First-principles data

formula & symmetry & case & method & remark & density of states within about 0.2 eV of the Fermi level [states/eV per atom] \\
\hline
Yb2AgAuIn4 & Amm2 & +3% uniaxial strain along [010] & DFT (PBEsol) & doubtful: the average over energy may be far from the value at the Fermi level itself, and can even change the other way & 2.374 \\